Calculated properties

We ran HSE06 on NiAg2O3 (Cm) and found that its computed band gap is 1.09 eV.
When ZrScSbTe (Pmma) is calculated with r2SCAN+rVV10, the bulk modulus B0 is 83 GPa.
We ran r2SCAN on MgNiB4 (Cmmm) and found that its total magnetic moment per atom is 0.00 μB per atom.
When Sn3AgPt2Th2Tm (P3m1) (carriers: holes) is calculated with full matrix elements in PBEsol, on HSE06's bands, the hole mobility calculated with full matrix elements is 390 cm²/(V s).
When rock-salt CaO (Fm-3m) (wavelength: 157, thickness: 2000, diameter: 50, bias: 3, gap: G0W0, bands: semilocal) is calculated with a photodiode's simulation (drift-diffusion, with G0W0's gap and AMSET on r2SCAN's bands), the photodiode cut-off frequency is 5.17 GHz, the photodiode quantum efficiency (QE) at 157 nm is 100 %, the bandwidth × quantum efficiency is 5.17 GHz and the saturation current density J_sat is 569.3 A/cm².
When the (111) half-Heusler BiNiSc surface (F-43m) (non-spin-polarized) is calculated with r2SCAN (remark: may be polar), the surface formation energy is 1.53 J/m^2.
In the lab, Fe0.75Rh0.25 (alloy) shows a saturation moment per atom of 2.39 μB (0 K). We ran r2SCAN on RhFe3 (Fm-3m) and found that its largest local moment is 3.12 μ_B, its volume magnetization μ0M is 2.22 T, its absolute DOS spin polarization at EF is 36 % and its energy of the lowest non-ferromagnetic order relative to the ferromagnetic state is 230.2 meV per magnetic atom.
We ran PET-MAD scaled to r2SCAN, in a cluster expansion on structures that the potential relaxed and DFT didn't on TiRhSbO6 (P4_2nm) (pair: Sb Ti) and found that its DFT-scaled disordering temperature from a machine-learning potential's cluster expansion is 370 K, its complete disordering temperature (MLIP-based cluster expansion, scaled to DFT) is 380 K, its antisite concentration at 1000 K from a DFT-scaled cluster expansion of a machine-learned potential is 50 % and its DFT-scaled ordering energy (ML potential cluster expansion) is 6 meV atom⁻¹.
When IrW2B2 (Immm) is calculated with r2SCAN+rVV10, the volume per atom is 11.2 Å3/atom.
When alumina (Cmc2_1) is calculated with HSE06, the total magnetic moment per atom is 0.00 μB per atom.
When K3O2Br (P4/mmm) is calculated with r2SCAN+rVV10, the total magnetic moment per atom is 0.00 μB per atom.
When Ge5Si11 (P1) is calculated with HSE06, the computed lowest direct bandgap is 1.41 eV.
We ran HSE06, of the electrons alone, at long wavelengths on LuB3O6 (P6_3/mmc) and found that its n_max − n_min is 0.074 and its index of refraction is 1.488.
We ran Boltzmann equation in r2SCAN+U on ErNiO3 (P21/c) (remark: without scattering by spins) and found that its lattice thermal conductivity along the least conductive direction at room temperature (BTE, r2SCAN+U) is 6.21 W/(m·K) and its r2SCAN+U BTE lattice thermal conductivity κ_lat at room temperature, averaged over x, y and z is 6.82 W/(m·K).
We ran r2SCAN on Zr3HfMgY2Li2N8 (P3m1) and found that its density is 6.46 g/cm^3, its energy relative to competing phases is 24 meV atom⁻¹, its cohesive energy is 6.09 eV/atom and its N(EF) is 0.13 per eV per atom.
When SnO2 (P42/mnm) is measured, the shear modulus is 101.7 GPa and the Young's modulus is 233 GPa. When rutile SnO2 (P42/mnm) is calculated with r2SCAN, the shear modulus of elasticity is 99 GPa and the modulus of elasticity in tension is 256 GPa.
When Bi3Pb (Im-3m) is calculated with r2SCAN+rVV10, the a-axis plasma frequency is 7.83 eV, the b-axis plasma frequency is 7.83 eV, the plasma energy along the c direction is 7.83 eV and the highest Drude plasma frequency along any direction is 7.83 eV.
We ran Eliashberg theory (on r2SCAN's linear response, with PBEsol's spin-orbit correction) on Rh2BaSb2 (I4/mmm) (spin-orbit: if heavy) and found that its superconducting Tc within the isotropic approximation to Eliashberg theory is 0.8 K, its anisotropic Eliashberg Tc (r2SCAN, with any spin-orbit correction) is 1.0 K, its electron-phonon coupling strength is 0.52, its Allen-Dynes logarithmic average frequency ωln (r2SCAN, any SOC correction included) is 9.1 meV, its Sommerfeld constant from r2SCAN with any spin-orbit coupling correction included is 12.21 mJ/(mol K²) and its intrinsic London penetration depth from r²SCAN, with any correction for spin-orbit coupling is 64 nm.
When V5ZrAg2Te8 (P-1) is calculated with r2SCAN, the density is 6.50 g/cm^3, the energy relative to competing phases is 51 meV atom⁻¹ and the cohesive energy is 3.88 eV/atom.
When Mn4Pb7O15 (Pc) is calculated with r2SCAN+U, the density is 8.57 g/cm^3 and the energy relative to competing phases is 87 meV atom⁻¹.
When Na4Fe3NiAs4 (P-42m) (double counting: fixed, bands: r2scan, kelvin: 600, wavelength: 5000) is calculated with r2SCAN+DMFT at 600 K with no U on the anions and a fixed double counting, paramagnetic, from the conductivity under 0.5 eV (remark: as a metal, which may be false), the effective plasma frequency ωp from the DMFT optical spectral weight below 0.5 eV is 2.57 eV.
When the (10-10) MoScC2 surface (P6_3/mmc) is calculated with r2SCAN, the surface formation energy is 1.95 J/m^2.
When Sc3FeO6 (Ia-3) is calculated with r2SCAN+U, the computed lowest direct bandgap is 2.82 eV.
When the (113) Pd6ZrSc surface (P4/mmm) is calculated with r2SCAN, the surface formation energy is 1.92 J/m^2.